ZrSi3S8 (P21) was studied in HSE06, where its calculated smallest direct band-gap energy E$_{g}$,dir equals 2.20 eV and its calculated band gap with SOC equals 2.18 eV.
The (100) surface of NaMo$_{2}$O$_{5}$ (sodium molybdenum oxide) (C2/m) was studied in r²SCAN, where its γ$_{surf}$ equals 0.39 J m-2.
Na$_{7}$ZnAlSi$_{3}$O$_{12}$ (P1) was studied in r²SCAN, where its G equals 36 GPa and its Young's modulus equals 93 GPa.
VMnP (vanadium manganese phosphide) (P$\bar{6}$2m) was studied in r²SCAN+rVV10, where its ρ$_{calc}$ equals 6.34 g/cm3, its decomposition energy (negative if stable) equals 11 meV atom⁻¹, its cohesive energy of the solid equals 4.75 eV/atom and its total density of states (TDOS) at E$_{F}$ equals 0.50 per eV per atom.
Within r²SCAN, the (110) surface of Ta35MoN18 (Cm) is found to have a γ$_{surf}$ of 2.96 J m-2.
Within r²SCAN, Th$_{2}$CoSi$_{3}$ (thorium cobalt silicide) (P6/mmm) is found to have a bulk modulus K of 128 GPa.
Within r²SCAN, the (110) surface of intermetallic Mg$_{3}$Ni$_{2}$ (P2$_{1}$/m) (no spin) is found to have a vacuum work function of 3.52 eV.
Within r²SCAN, LiY$_{2}$AsO$_{6}$ (P2$_{1}$/c) is found to have a G of 81 GPa and a Young's modulus of 205 GPa.
ordered Ga$_{1.75}$Al$_{0.25}$O$_{3}$ (P$\bar{1}$) was studied in HSE06, where its calculated band gap equals 4.38 eV.
Within r²SCAN, KCa$_{2}$Ni$_{2}$Ru$_{4}$Si$_{2}$P$_{4}$ (I4/mmm) is found to have a G of 50 GPa and a Young's modulus of 126 GPa.
Within r²SCAN, Zr$_{3}$Ni$_{3}$InSb$_{2}$ (zirconium nickel indium antimonide) (Imm2) is found to have a formation energy from the elements of -0.73 eV/atom.
KNaCu$_{2}$TeS (Pmmn) was studied in r²SCANh, where its calculated smallest direct band-gap energy E$_{g}$,dir equals 2.30 eV, its ρ$_{calc}$ equals 3.21 g/cm3 and its decomposition energy (negative if stable) equals 43 meV atom⁻¹.
Within r²SCAN, Nb$_{2}$CN (I4$_{1}$/amd) is found to have a magnetic moment per atom of 0.00 μB/atom.
Within r²SCAN, AgFeSe$_{2}$ (silver iron selenide) (Pna2$_{1}$) is found to have an energy gain of the FM state over the most stable alternative spin configuration of -455.4 meV per magnetic atom.
Within r²SCAN+rVV10, Li$_{6}$MgTe$_{4}$ (lithium magnesium telluride) (Cmcm) is found to have a magnetic moment per atom of 0.00 μB/atom.
Within r²SCAN, Na$_{7}$EuGa$_{6}$AlGe$_{5}$O$_{24}$(BH$_{4}$)$_{2}$ (P1) is found to have a ρ$_{calc}$ of 3.34 g/cm3, a decomposition energy (negative if stable) of 107 meV atom⁻¹ and a cohesive energy of the solid of 4.51 eV/atom.